Simulation summary

crystal	symmetry	case	theory	result	experiment
PbAgNa2Cl6	R3, rhombohedral	sulfur substituting for chlorine (site 2 of 2), on 1 of 24 sublattice sites	MS-B86bl	average DOS within approximately ±0.4 eV of the Fermi level 0.279 states/eV per atom	-
Y3O	P6322	neutral Y interstitial, 24-atom cell	MS-B86bl	average DOS within approximately ±0.4 eV of the Fermi level 0.921 states/eV per atom	-
L12-ordered PtFe3	-	-	HSE	average DOS within approximately ±0.4 eV of the Fermi level 0.620 states/eV per atom; spin polarisation in the vicinity of the Fermi level -72.36 %; largest local magnetic moment (spin contribution) 3.299 μB	ordered moment 2.7 μB (Cu3Au type, for Fe, 4.2 K, atomically ordered)
Zr3Ge2	P4/mbm, tetragonal	-	WC	average DOS within approximately ±0.4 eV of the Fermi level 0.709 states/eV per atom	-
GaZn7Pd4La	Cm, monoclinic	near pair	GGA-PBEsol	average DOS within approximately ±0.4 eV of the Fermi level 0.455 states/eV per atom; pair interaction energy E_int (negative values indicate attraction) -0.064 eV	-
Ag2Te2S	P-1, triclinic	-	r2SCAN+D3(BJ)	average DOS within approximately ±0.4 eV of the Fermi level 0.375 states/eV per atom	-
Ge2SiC	Pm, monoclinic	phosphorus substituting for silicon (next to 3 C), on 1 of 6 sublattice sites	SG4	average DOS within approximately ±0.4 eV of the Fermi level 0.118 states/eV per atom	-
Zr2N2Te	P-3m1	-	SCAN	average DOS within approximately ±0.4 eV of the Fermi level 0.108 states/eV per atom	-
Ba2CuO3	Immm	Hf substituting for Cu, 1 in 5	HSE	average DOS within approximately ±0.4 eV of the Fermi level 0.001 states/eV per atom	-
CoMo	Pmma, orthorhombic	-	r²SCAN	average DOS within approximately ±0.4 eV of the Fermi level 0.932 states/eV per atom	-
ScRhAs	Pnma	-	GGA-PBEsol	average DOS within approximately ±0.4 eV of the Fermi level 0.605 states/eV per atom	-
Ga4ZnIr3Ca2	P-4m2, tetragonal	neutral antisite iridium on the calcium sublattice, cell size N_atoms = 30	DFT-LDA	average DOS within approximately ±0.4 eV of the Fermi level 0.459 states/eV per atom	-
Al2Rh3Ir3	Pmmm, orthorhombic	-	vdW-DF3-opt1	average DOS within approximately ±0.4 eV of the Fermi level 0.913 states/eV per atom	-
Sc6Ag5Bi	Immm	neutral Ag vacancy (site 3 of 3), 24-atom cell	HSE	average DOS within approximately ±0.4 eV of the Fermi level 0.603 states/eV per atom	-
Cu4Al	P213	Pb substituting for Al, 25% Pb	GGA-PBEsol	average DOS within approximately ±0.4 eV of the Fermi level 0.240 states/eV per atom	-
Ir2Ba	P4_332, cubic	-	vdW-DF3-opt1	average DOS within approximately ±0.4 eV of the Fermi level 0.625 states/eV per atom	-
Ni6PtFe	P-6m2, hexagonal	-	MVS	average DOS within approximately ±0.4 eV of the Fermi level 1.052 states/eV per atom; spin polarisation in the vicinity of the Fermi level -74.08 %; largest local magnetic moment (spin contribution) 3.152 μB	-
CuCo2Y5	Fmmm, orthorhombic	-	HSE03	average DOS within approximately ±0.4 eV of the Fermi level 0.823 states/eV per atom	-
2H-NbS2	P63/mmc	Re substituting for Nb, 25% Re	DFT-LDA	average DOS within approximately ±0.4 eV of the Fermi level 0.630 states/eV per atom	-
Ti6N5	C2/m	-	HISS	average DOS within approximately ±0.4 eV of the Fermi level 0.331 states/eV per atom	-
YMg2Si2	P4/mmm, tetragonal	-	HSEsol	average DOS within approximately ±0.4 eV of the Fermi level 0.265 states/eV per atom	-
TiCu2	Fd-3m	V substituting for Ti, 1 in 8	GGA-PBEsol	average DOS within approximately ±0.4 eV of the Fermi level 1.033 states/eV per atom; spin polarisation in the vicinity of the Fermi level 25.05 %; largest local magnetic moment (spin contribution) 2.292 μB	-
NbHf3C2Si2	P3m1, trigonal	neutral antisite niobium on the hafnium sublattice (site 1 of 3), cell size N_atoms = 32	r²SCAN	average DOS within approximately ±0.4 eV of the Fermi level 0.375 states/eV per atom	-
Au3Pd	Pmm2, orthorhombic	-	HSE12s	average DOS within approximately ±0.4 eV of the Fermi level 0.240 states/eV per atom	-
Pt3SnZrSe10	P3m1, trigonal	bromine substituting for selenium (site 7 of 10), on 1 of 30 sublattice sites	r2SCAN+D3(BJ)	average DOS within approximately ±0.4 eV of the Fermi level 0.232 states/eV per atom	-
Al2LaSi2	P-3m1, trigonal	neutral antisite aluminum on the silicon sublattice, cell size N_atoms = 45	r2SCAN+SOC	average DOS within approximately ±0.4 eV of the Fermi level 0.317 states/eV per atom	-
Hf6CN	P-31c, trigonal	lead substituting for hafnium, on 1 of 24 sublattice sites	GGA-PBEsol	average DOS within approximately ±0.4 eV of the Fermi level 0.697 states/eV per atom	-
RuCo3Ge3Si	R3	neutral Ru-on-Ge antisite, 32-atom cell	DFT-LDA	average DOS within approximately ±0.4 eV of the Fermi level 0.777 states/eV per atom; net magnetic moment of the simulation cell (spin only) 0.004 μB; largest local magnetic moment (spin contribution) 0.003 μB	-
Pd4NiAlP	P4/mmm	Zn substituting for Pd, 1 in 16	r²SCAN	average DOS within approximately ±0.4 eV of the Fermi level 0.316 states/eV per atom	-
IrMgNa2O4	P2/m, monoclinic	chlorine substituting for oxygen (6-fold site), on 1 of 16 sublattice sites	r²SCAN	average DOS within approximately ±0.4 eV of the Fermi level 0.289 states/eV per atom; spin polarisation in the vicinity of the Fermi level -61.11 %; net magnetic moment of the simulation cell (spin only) 2.996 μB; largest local magnetic moment (spin contribution) 0.503 μB	-
Ag4Sr	I4/mmm, tetragonal	neutral silver vacancy (5-fold site), cell size N_atoms = 25	MS1	average DOS within approximately ±0.4 eV of the Fermi level 0.340 states/eV per atom	-
CsCl-type RuSi	Pm-3m, cubic	manganese substituting for silicon, on 1 of 16 sublattice sites	BEEF-vdW	average DOS within approximately ±0.4 eV of the Fermi level 0.203 states/eV per atom; spin polarisation in the vicinity of the Fermi level 23.67 %; net magnetic moment of the simulation cell (spin only) 4.082 μB; largest local magnetic moment (spin contribution) 3.471 μB	-